Computed values

DFT-PBEsol gives Hf₂CoAuSn₂ (112̄0) [R3m, no. 160] (6.6 Å film) a mean NN distance of 2.548 angstrom, a distance between the top and bottom atomic planes of the slab of 5.037 angstrom and a separation of the closest pair of atoms of 2.419 angstrom.
DFT-PBEsol predicts that the (010) surface of CoMnP2 [Pmn21] (5.1 Å film) (remark: doubtful) has a mean NN distance of 2.203 angstrom, a distance between the top and bottom atomic planes of the slab of 4.311 angstrom and a separation of the closest pair of atoms of 2.196 angstrom.